formula & space group & method & theoretical E_gap [eV] \\
\hline
Rb2Zn3SiP4 & C222 & HSE06 hybrid DFT & 1.41 \\